## GeBiSbTe4, freestanding sheet, +1.5% uniaxial strain along the shortest lattice vector
HSE06@PBE results
remark: doubtful
ionization potential (IP): 4.72 eV

## monoclinic ordered ScGa0.5Al0.5O3 (Cm), -1.5% strain applied along the [100] axis
DFT-PBEsol results
electron band mass: 0.50 m_e